First-principles data

Q: What does hybrid DFT (HSE06) give for chlorine at an interfacial interstitial position in the Y$_3$Si$_5$(0001)/Si(111) contact (sheet concentration of 1.3×10¹⁴ atoms/cm²) (remark: another sort of site lies lower; a lone dopant may differ; an idealized interface; the same calculation in r2SCAN failed its lab check)?
A: The segregation energy (from the interior of Si) is -3.08 eV, the segregation energy (from the interior of Y3Si5) is -1.08 eV, the partition energy (inside Y3Si5 less inside Si) is -2.00 eV and the shift of the electron barrier (doped less clean) is 0.06 eV.

Task: estimate the DFT (r2SCAN) result for CaHf on amorphous HfO2 (remark: a learned potential made the glass; this method failed a lab check: effective work function on HfO₂).
Answer: effective work function 3.257 eV

Q: What does r²SCAN with HSE06 band edges give for a SrW/a-Al$_2$O$_3$ gate stack (remark: a learned potential made the glass; doubtful)?
A: The hole barrier is 5.118 eV.

Task: estimate the r²SCAN+rVV10 with HSE06 band edges result for a film of Y$_2$MoO$_6$ (010) [C2/c] on Cu$_3$VSe$_4$ (110) [P-43m].
Answer: valence offset (film less substrate) -2.62 eV and conduction offset (film less substrate) -0.98 eV

Q: What does r²SCAN with HSE06 band edges give for a crystalline Zr$_3$HfN$_4$/a-HfO$_2$ gate stack, interfacial oxygen 4.5 nm⁻² (remark: a learned potential made the glass; doubtful)?
A: The hole barrier is 3.865 eV.

Task: estimate the r²SCAN+rVV10 result for Fm-3m SrO(100) on P21/m PbTi3O7(100).
Answer: work of separation 1.36 J/m², shortest distance across 1.82 Å and interface dipole -0.97 eV

Q: What does r²SCAN+rVV10 with HSE06 band edges give for Fd-3m Ge(100) on P4/nmm AgLaOS(001)?
A: The valence offset (film less substrate) is 1.23 eV and the conduction offset (film less substrate) is -0.50 eV.

Task: estimate the r²SCAN with HSE06 band edges result for c-BN (110) with a LuSi overlayer (remark: this method failed its lab check).
Answer: electron barrier 2.96 eV and hole barrier 2.82 eV

Task: estimate the hybrid DFT (HSE06) result for NiGe(212)/Ge(001) interface with Pt substituted for Ni (sheet concentration of 1.55×10¹⁴ atoms/cm²) (remark: the contact is strongly strained; an idealized interface; the same calculation in r2SCAN failed its lab check).
Answer: segregation energy (from the interior of NiGe) -0.15 eV

Q: What does DFT (r2SCAN) give for a Ta$_3$Hf/a-ZrO$_2$ gate stack (remark: a learned potential made the glass)?
A: The work function of the parted electrode is 3.781 eV and the unrelaxed work of separation is 3.849 J/m².

Q: What does DFT (r2SCAN) give for InGaP$_2$ (001) with an AuZn overlayer?
A: The interface energy is 0.65 J/m².

Q: What does r²SCAN+rVV10 give for TiSi (001) [Pnma] grown on Zr$_2$N$_2$S (10-10) [P6$_3$/mmc] (remark: this method failed a lab check: work of separation)?
A: The work of separation is 1.55 J/m².

Q: What does r²SCAN+rVV10 give for Zn (0001) deposited on AlF$_3$ (01−12) (remark: this method failed a lab check: a work of adhesion's change between two substrates)?
A: The work of separation is 0.26 J/m², the work of adhesion (at most twice the metal's surface energy) is 0.26 J/m² and the contact angle is 124 degrees.

Q: What does r²SCAN+rVV10 with HSE06 band edges give for a film of GeF$_2$ (101) [P2$_1$2$_1$2$_1$] on Fe$_2$O$_3$ (0001) [R-3c]?
A: The valence offset (film less substrate) is 0.11 eV and the conduction offset (film less substrate) is 1.81 eV.

Q: What does r²SCAN+rVV10 give for Pb (001) deposited on tungsten carbide-structured TaN (10−10)?
A: The work of separation is 0.78 J/m², the work of adhesion (at most twice the metal's surface energy) is 0.78 J/m², the contact angle is 48 degrees and the spacing is 2.55 Å.

Q: What does r²SCAN+rVV10 give for CaF$_2$ (111) [Fm-3m] grown on MoS$_2$ (0001) [P6$_3$/mmc]?
A: The work of separation is 0.25 J/m², the shortest distance across is 3.01 Å and the interface dipole is 0.13 eV.

Task: estimate the DFT (r2SCAN) result for TaSn2 on 4H-SiC(0001).
Answer: interface energy 1.64 J/m²

Task: estimate the r²SCAN+rVV10 with HSE06 band edges result for a film of Y$_2$GeO$_5$ (20-1) [C2/c] on GaP (110) [F-43m].
Answer: valence offset (film less substrate) -2.46 eV and conduction offset (film less substrate) 1.19 eV

Task: estimate the r²SCAN+rVV10 result for Pd$_3$Sn (110) [Pm-3m] grown on TiO$_2$ (112) [I4$_1$/amd].
Answer: shortest distance across 2.09 Å and interface dipole -1.10 eV

Task: estimate the r²SCAN+rVV10 with HSE06 band edges result for monolayer WSSe (Se side down) on IrTe2 (remark: this method failed a lab check: a barrier's change between two contacts, against spectra).
Answer: electron barrier 1.42 eV and hole barrier 0.51 eV

Q: What does r²SCAN+rVV10 give for Hf$_3$Ge (110) [P4$_2$/n] grown on MoS$_2$ (0001) [R3m] (remark: this method failed a lab check: work of separation)?
A: The work of separation is 2.70 J/m².

Q: What does DFT (r2SCAN) give for 3C-SiC with an a-P$_{0.8}$Hf$_{0.2}$O$_{1.75}$N$_{0.44}$ overlayer (remark: a learned potential made the glass; this method failed its lab check)?
A: The insulator density is 3.095 g/cm³ and the insulator's optical permittivity is 2.506.

Task: estimate the r²SCAN+rVV10 result for ScPt$_3$ (100) [Pm-3m] grown on CsN$_3$ (110) [I4/mcm].
Answer: shortest distance across 2.07 Å and interface dipole 1.81 eV

Q: What does r²SCAN+rVV10 with HSE06 band edges give for F-43m ZnSe(110) on Fd-3m La2Zr2O7(110)?
A: The valence offset (film less substrate) is 2.09 eV and the conduction offset (film less substrate) is -1.12 eV.